Computed values

Q: What does ωB97M-V/SMD//B3LYP-D4 give for the first intermediate in the aqueous cleavage of the Ge-Ge bond of Ge(OGeH3)3-GeH3 (a cluster model of germanium under its native oxide) by F⁻ (3 further explicit waters, etchant at 1 mol/L, associative path; at this point: adduct)?
A: The Ge-Ge Wiberg bond order (bond to the leaving group) is 0.89, the intrinsic atomic orbital charge on the central Ge is 1.33 e, the intrinsic atomic orbital charge on the leaving Ge is 0.23 e and the Ge-F Wiberg bond order (new bond) is 0.36.

Task: estimate the ωB97M-V/SMD//B3LYP-D4 result for the first intermediate in the aqueous cleavage of the Ge-Ge bond of Ge(GeH3)(OH)F-GeH3 (a cluster model of germanium) by OH⁻ (3 further explicit waters, etchant at 1 mol/L, associative path; at this point: adduct).
Answer: Ge-Ge Wiberg bond order (bond to the leaving group) 0.93, intrinsic atomic orbital charge on the central Ge 0.94 e and intrinsic atomic orbital charge on the leaving Ge 0.26 e